First-principles data

Q: What does optPBE-vdW give for Y₃Mg₂ (P4/mmm) (at 6 GPa)?
A: The power reflection coefficient at 589 nm is 56.52 %, the k at 589 nm is 3.386 and the k at 193 nm is 1.740.

Task: estimate the DFT (PBEsol) result for FeMo₂B₂ (P4/mbm) (+2.4% biaxial strain in the (110) plane, other dimensions held).
Answer: power reflection coefficient at 589 nm 58.34 %, refractive index at 589 nm 3.560, k at 589 nm 3.659, refractive index at 193 nm 1.555 and k at 193 nm 2.601

Task: estimate the DFT (r2SCAN) result for YCaSe₂ (R-3m) (+1.5% biaxial strain in the (0001) plane).
Answer: power reflection coefficient at 589 nm 7.374 %, refractive index at 589 nm 1.173, k at 589 nm 0.586, refractive index at 193 nm 2.447 and k at 193 nm 1.830

Q: What does SCAN give for SnHf₄C₂As (P-6m2)?
A: The power reflection coefficient at 589 nm is 49.30 %, the refractive index at 589 nm is 3.169, the k at 589 nm is 2.761, the refractive index at 193 nm is 1.895 and the k at 193 nm is 2.147.

Task: estimate the r2SCAN-L result for Pt₇Ta (C2/m).
Answer: power reflection coefficient at 589 nm 66.58 %, refractive index at 589 nm 3.293, k at 589 nm 4.581, refractive index at 193 nm 1.398 and k at 193 nm 1.797

Task: estimate the DFT (PBEsol) result for TaBiSe₄ (Pnna).
Answer: power reflection coefficient at 589 nm 53.22 %, refractive index at 589 nm 3.455, k at 589 nm 3.113, refractive index at 193 nm 1.472 and k at 193 nm 1.637

Task: estimate the MS-PBEl result for TiMoTaC3 (C2/c).
Answer: power reflection coefficient at 589 nm 41.73 %, refractive index at 589 nm 2.623, k at 589 nm 2.209, refractive index at 193 nm 2.026 and k at 193 nm 2.378

Task: estimate the DFT (r2SCAN) result for HgO (F-43m).
Answer: power reflection coefficient at 589 nm 20.40 %, refractive index at 589 nm 2.231, k at 589 nm 0.878, refractive index at 193 nm 1.839 and k at 193 nm 0.434
Measurements on HgO (montroydite, Pnma) find a refractive index of 2.5 (at 589 nm).

Task: estimate the DFT (PBEsol) result for L12 TiAl3 (Pm-3m) (+1.5% biaxial strain in the (001) plane, other dimensions held).
Answer: power reflection coefficient at 589 nm 51.45 %, refractive index at 589 nm 3.198, k at 589 nm 2.954, refractive index at 193 nm 0.617 and k at 193 nm 2.953

Task: estimate the HSE06+BSE result for CuScS2 (P-4m2).
Answer: power reflection coefficient at 589 nm 27.23 % and refractive index at 589 nm 3.182

Q: What does DFT (r2SCAN) give for NiPd₂ (P-3m1)?
A: The power reflection coefficient at 589 nm is 67.70 %, the refractive index at 589 nm is 2.570, the k at 589 nm is 4.368, the refractive index at 193 nm is 0.910 and the k at 193 nm is 1.636.

Q: What does DFT (PBEsol) give for Sr2LuInTe4 (P2/m) (at 3 GPa)?
A: The power reflection coefficient at 589 nm is 33.78 %, the refractive index at 589 nm is 3.500, the k at 589 nm is 0.944, the refractive index at 193 nm is 1.213 and the k at 193 nm is 2.108.

Q: What does DFT (PBEsol) give for C49 ZrSi₂ (+0.75% uniaxial strain along [100])?
A: The power reflection coefficient at 589 nm is 53.88 %, the refractive index at 589 nm is 4.446, the k at 589 nm is 2.983, the refractive index at 193 nm is 1.524 and the k at 193 nm is 3.038.
Experiment gives unstrained ZrSi2 (Cmcm) a refractive index of 3.544.

Task: estimate the HSE06+BSE result for SnPb₂O₄ (I4/mmm) (at 3 GPa).
Answer: power reflection coefficient at 589 nm 22.96 % and refractive index at 589 nm 2.840
Measurements on SnPb2O4 (lead-tin yellow type I, P42/mbc) at ambient pressure find a refractive index of 2.29 (at 589 nm).

Q: What does HSE06+BSE give for MgO (P3m1)?
A: The power reflection coefficient at 589 nm is 7.851 % and the refractive index at 589 nm is 1.778.
As measured, MgO (periclase, Fm-3m) has a refractive index of 1.66 (at 4300 nm).

Q: What does HSE06+BSE give for H₂Ca₂O₃ (P-3m1) (+1.6% uniaxial strain along [11-20])?
A: The power reflection coefficient at 589 nm is 8.764 % and the refractive index at 589 nm is 1.841.

Task: estimate the DFT (r2SCAN) result for 1T-PdSe₂ (P-3m1) (+2% uniaxial strain along [1-100], other dimensions held).
Answer: power reflection coefficient at 589 nm 64.09 %, refractive index at 589 nm 3.279, k at 589 nm 4.268, refractive index at 193 nm 1.475 and k at 193 nm 0.678

Task: estimate the DFT (r2SCAN) result for ZnCd₃S₃Te (Amm2).
Answer: power reflection coefficient at 589 nm 30.59 %, refractive index at 589 nm 3.400, k at 589 nm 0.482, refractive index at 193 nm 1.579 and k at 193 nm 2.022

Q: What does DFT (r2SCAN) give for WV₃CN₂ (Imm2) (on the lattice of Nb3WCN2)?
A: The power reflection coefficient at 589 nm is 63.05 %, the refractive index at 589 nm is 2.586, the k at 589 nm is 3.890, the refractive index at 193 nm is 1.609 and the k at 193 nm is 2.057.

Q: What does DFT (r2SCAN) give for Cu₄Ge₂Se₃S₃ (Pmm2) (Pmm2 order with 50% unlike pairs)?
A: The power reflection coefficient at 589 nm is 22.79 %, the refractive index at 589 nm is 2.224, the k at 589 nm is 1.062, the refractive index at 193 nm is 1.981 and the k at 193 nm is 1.527.

Q: What does DFT (PBEsol) give for Hg8S3O2SeTe2 (Pmm2) (on the lattice of Cd8S3O2SeTe2)?
A: The power reflection coefficient at 589 nm is 29.01 %, the refractive index at 589 nm is 2.848, the refractive index at 193 nm is 1.643 and the k at 193 nm is 1.788.

Q: What does DFT (PBEsol) give for AlCu₂Rh₂Ti₃ (Pmm2)?
A: The power reflection coefficient at 589 nm is 55.20 %, the refractive index at 589 nm is 3.069, the k at 589 nm is 3.293, the refractive index at 193 nm is 1.300 and the k at 193 nm is 2.038.

Q: What does DFT (PBEsol) give for PbNb₇ (I4/mmm)?
A: The power reflection coefficient at 589 nm is 59.17 %, the refractive index at 589 nm is 3.022, the k at 589 nm is 3.665, the refractive index at 193 nm is 1.071 and the k at 193 nm is 2.628.

Q: What does SCAN give for WSn3S4Se4 (R3m)?
A: The power reflection coefficient at 589 nm is 34.26 %, the refractive index at 589 nm is 2.503, the k at 589 nm is 1.720, the refractive index at 193 nm is 2.129 and the k at 193 nm is 2.394.

Task: estimate the DFT (r2SCAN) result for AgCu (Pmma) (on the lattice of AgAu).
Answer: power reflection coefficient at 589 nm 74.15 %, refractive index at 589 nm 0.873, k at 589 nm 3.162, refractive index at 193 nm 0.919 and k at 193 nm 1.200

Q: What does DFT (LDA) give for TaS₂ (R-3m)?
A: The power reflection coefficient at 589 nm is 31.25 %, the refractive index at 589 nm is 1.574, the k at 589 nm is 1.591, the refractive index at 193 nm is 2.489 and the k at 193 nm is 2.205.

Task: estimate the MS-B86bl result for Nb3MoC2N2 (P3m1).
Answer: power reflection coefficient at 589 nm 48.42 %, refractive index at 589 nm 4.278, k at 589 nm 2.306, refractive index at 193 nm 2.246 and k at 193 nm 2.347

Q: What does MVS give for AgMnSc₂C (P4/mmm) (+2.25% shear strain between [001] and [110])?
A: The power reflection coefficient at 589 nm is 39.41 %, the refractive index at 589 nm is 2.526, the k at 589 nm is 2.060, the refractive index at 193 nm is 1.595 and the k at 193 nm is 1.793.

Q: What does HSE12s give for InGa4AlN6 (P3) (-1.5% uniaxial strain along [0001])?
A: The power reflection coefficient at 589 nm is 14.85 %, the refractive index at 589 nm is 2.254, the k at 589 nm is 0.000, the refractive index at 193 nm is 2.781 and the k at 193 nm is 0.697.

Task: estimate the DFT (r2SCAN) result for TaCrIr6 (P4/mmm).
Answer: power reflection coefficient at 589 nm 57.87 %, k at 589 nm 3.465, refractive index at 193 nm 1.079 and k at 193 nm 2.397

Q: What does HSE06+BSE give for CaAsO₃ (R-3)?
A: The power reflection coefficient at 589 nm is 21.40 % and the refractive index at 589 nm is 2.721.

Q: What does DFT (r2SCAN) give for PdLa₂As₂ (P6₃/mmc) (at 0.5 GPa)?
A: The power reflection coefficient at 589 nm is 36.41 %, the refractive index at 589 nm is 3.115, the k at 589 nm is 1.632, the refractive index at 193 nm is 1.825 and the k at 193 nm is 2.150.